A surface Ti atom (bonded to 3 N, and to 2 Cl of the adsorbate; 1.0 Å above the adsorbate-free surface's top heavy atom) beside reacted Cl2 (split into 2 × Cl (on Ti)) on NH-terminated TiN(111) (1 ML of NH on the sites of the next N layer) (adsorbed at a surface density of 1.08 × 10¹⁴ per cm²) was studied in PBEsol ΔSCF on r²SCAN+rVV10 geometries (remark: its lab check passed, but had no case like this; an idealized termination; other products may be lower), where its Ti 2p3/2 BE shift from the substrate signal equals 0.91 eV.